## Hf2In4Ga (P4/mbm, no. 127)
OFR2 results
DOS within ~0.4 eV of E_F: 0.478 states/eV per atom

## YbTl3, (111)-oriented film, thickness ~8 Å, Pb replacing the outermost Tl atoms
MVS results
remark: doubtful
DOS within ~0.2 eV of E_F: 0.170 states/eV per atom

## Ti4SiN3 (P6_3/mmc, no. 194)
DFT (PBEsol) results
DOS within ~0.4 eV of E_F: 0.462 states/eV per atom

## plumboselite (Pb3SeO5), Te substitutional on Se, 1 in every 4 substituted
r2SCAN meta-GGA results
remark: doubtful: it includes the strain energy of another functional's geometry
substitutional energy: -0.3 eV

## (110) CaLa5 surface (P4/mmm, no. 123), 5.1 Å thick film
r2SCAN meta-GGA results
DOS within ~0.2 eV of E_F: 1.637 states/eV per atom

## BaZnSe2 (P4_2/m, no. 84)
PET-OMat-S (machine-learned potential) results
elastic stiffness c44: 12.76 GPa
Hill-averaged Poisson ratio: 0.292
speed of sound (longitudinal, polycrystalline): 3.057 km/s
polycrystalline shear wave velocity: 1.656 km/s
Debye characteristic temperature from elastic data: 165.7 K

## AgCuNiSn (Ama2, no. 40)
SevenNet-l3i5 (machine-learned potential) results
formation energy from the elements: 0.0 eV per atom

## Hf3S4SeTe (Cm, no. 8)
rVV10 results
remark: doubtful: the gap is so narrow that the bands may be crossed or inverted
calculated electronic band gap: 0.1 eV

## (101) YRh2Zn2 surface (P4/mbm, no. 127), 11.2 Å thick film
HSE06 hybrid DFT results
calculated electronic band gap: 0.0 eV

## Y4InSe3 (I4/mmm), (100) surface, 14.5 Å film
HSE06 hybrid DFT results
remark: doubtful: it includes the strain energy of another functional's geometry
γ_surf: 0.6 J/m2

## Y2SiS (I4_1/amd, no. 141), Cl substitutional on S, with 10% chlorine
r2SCAN meta-GGA results
DOS within ~0.4 eV of E_F: 0.171 states/eV per atom

## (110) Ti5Ru4Ga surface (P4/mmm, no. 123), 6.5 Å thick film
HSE06 hybrid DFT results
remark: doubtful: it includes the strain energy of another functional's geometry
γ_surf: 2.6 J/m2

## black P (Cmce), Bi substituting for P, 1 in 24
SCAN+rVV10 results
remark: doubtful: it includes the strain energy of another functional's geometry
substitutional energy: 0.8 eV

## (001) ScAu8Ga2 surface (C2/m, no. 12), 19.4 Å thick film
HSE06 hybrid DFT results
DOS within ~0.2 eV of E_F: 0.225 states/eV per atom

## Mg3BN3 (magnesium boron nitride) (P6_3/m, no. 176), neutral B self-interstitial, pure-element reservoirs, 28-atom supercell
PET-OMat-S+D3(BJ) (machine-learned potential) results
ΔE_f: 3.4 eV

## HfVBr6 (P-31m, no. 162)
MS0 results
maximum site-projected spin moment: 2.546 μB

## SbP (antimony phosphide) (P-1, no. 2), neutral Sb-site vacancy, supercell size: 36 atoms
r2SCAN+D3(BJ) results
remark: doubtful: the result may have an error that comes from the set-up or the analysis
average outward displacement of the defect's nearest neighbors: -0.798 angstrom

## (100) ZrTiAs surface (I4/mmm, no. 139), 7.5 Å thick film
r2SCAN meta-GGA results
average nearest-neighbor distance: 2.703 angstrom
vertical distance between the film's topmost and bottommost nuclei: 5.893 angstrom
smallest interatomic separation: 2.666 angstrom

## LaRhNiSnAs (P4/nmm), (101) surface, 11.9 Å film
r2SCAN meta-GGA results
γ_surf: 1.1 J/m2

## SrIn2O4 (strontium indate) (P2_1/m, no. 11)
DFT (PBEsol) results
lowest photon energy hν with α ≥ 10 μm⁻¹: 3.357 eV
reflectance R at λ = 589 nm: 13.96 %
589 nm refractive index: 2.193
Im(ñ) at 589 nm: 0.001
193 nm refractive index: 2.250
Im(ñ) at 193 nm: 0.823

## (001) MnFeB3 surface (Cmcm, no. 63), 5.9 Å thick film
DFT (PBEsol) results
γ_surf: 3.0 J/m2

## Y5Ru2O12 (C2/m, no. 12)
HISS results
calculated widest band gap in the vicinity of the Fermi level: 2.330 eV
calculated energy separation between the highest filled and lowest empty states: 2.330 eV
maximum site-projected spin moment: 1.625 μB

## YNb2B6 (P6/mmm, no. 191)
r2SCAN+SOC results
remark: doubtful: it includes the strain energy of another functional's geometry
formation energy from the elements: -0.7 eV per atom

## (10-10) RbVBr3 surface (P6_3/mmc, no. 194), 19.0 Å thick film
r2SCAN meta-GGA results
maximum site-projected spin moment: 2.660 μB

## (110) Sr2MgZn surface (P4/mmm, no. 123), 5.5 Å thick film
r2SCAN meta-GGA results
γ_surf: 0.5 J/m2

## Sc3SnCN (P-3m1, no. 164)
optB88-vdW results
remark: doubtful
DOS within ~0.4 eV of E_F: 0.364 states/eV per atom

## LaNi4Ga6 (P-6m2, no. 187)
DFT-LDA results
remark: doubtful: it includes the strain energy of another functional's geometry
formation energy from the elements: -0.5 eV per atom

## (100) BaPtNiAl5 surface (Imm2, no. 44), 10.3 Å thick film
DFT (PBEsol) results
work function φ: 3.9 eV

## LiSrCuF6 (P312, no. 149)
HSE06 hybrid DFT results
calculated widest band gap in the vicinity of the Fermi level: 4.733 eV
calculated energy separation between the highest filled and lowest empty states: 4.180 eV
maximum site-projected spin moment: 1.313 μB

## HfZrCl4Br4 (P2, no. 3)
r2SCAN+D3(BJ) results
remark: doubtful: two programs disagree under rev-vdW-DF2
unit-cell parameter b: 7.936 angstrom

## BaH2O7Br2 (C2/c), neutral O interstitial, 24-atom cell
PBE0 results
calculated widest band gap in the vicinity of the Fermi level: 6.420 eV
calculated energy separation between the highest filled and lowest empty states: 6.420 eV

## (110) TiAuZn2 surface (F-43m, no. 216), 6.6 Å thick film
HSE06 hybrid DFT results
work function φ: 4.4 eV